Computed values

When molecular N2 trapped interstitially in an amorphous In/Ga/Zn oxide, In:Ga:Zn = 5:1:3 (at a void-edge site hosting molecular N2 at q = 0, neither N coordinated to a metal, EF = EC, N2 gas reference) is calculated with HSE06 (relaxed in HSE06) (remark: a learned potential made the glass; not checked against measurements; without dispersion; one site in one model), the defect formation energy, q = 0 is 0.88 eV.
We ran r²SCAN on HSE06 geometries on O on C's site next to a vacancy of C in C (space group Fd-3m) (charge -2, spin 1, about Cs symmetry, nucleus: C with 4 C at 1.54 to 1.55 Å, 2.43 Å from the atom with the most spin, mean of 2 alike) (remark: in a test radical the isotropic part was over 25% off the all-electron value) and found that its ¹³C Fermi contact term a is 17.4 MHz and its axial component b of the carbon-13 hyperfine tensor (A∥ = a + 2b) is 2.04 MHz.
We ran r²SCAN-D4/SMD//B3LYP-D4 on Si-O bond breaking by H3PO4 (aqueous, SiO_xN_y cluster model Si(NH2)2(OH)-OSiH3) (3 added explicit waters, c(etchant) = 1 mol/L, along the associative path) (remark: this method missed its lab check; the change with temperature is unreliable; probably overstates the barrier, as another protonated group would leave first; a lower path may exist) and found that its decadic logarithm of the Eyring–Polanyi rate per bond in s⁻¹ at 80 °C with etchant at 1 mol dm⁻³ is 1.7 and its decadic logarithm of the Eyring–Polanyi rate per bond in s⁻¹ at 160 °C with etchant at 1 mol dm⁻³ is 3.8.
When a Si vacancy defect in disilicon dinitride oxide (Si2N2O) (space group Cmc2_1) (total magnetic moment 1 μB for q = -1 and 0 μB for q = -2, metastable configuration at q = -1) is calculated with r²SCAN (remark: one charge is never the lowest (negative U); such values missed their lab check), the reorganisation energy λ for q = -1, starting at the q = -2 equilibrium geometry is 0.58 eV, the dimensionless Huang–Rhys coupling constant S for the defect relaxing in charge state -1 from its charge -2 geometry is 8.0, the energy of the effective phonon mode at charge -1, 1D configuration coordinate for the -1/-2 transition is 55 meV, the reorganisation energy λ for q = -2, starting at the q = -1 equilibrium geometry is 1.08 eV, the dimensionless Huang–Rhys coupling constant S for the defect relaxing in charge state -2 from its charge -1 geometry is 15 and the energy of the effective phonon mode at charge -2, 1D configuration coordinate for the -1/-2 transition is 63 meV.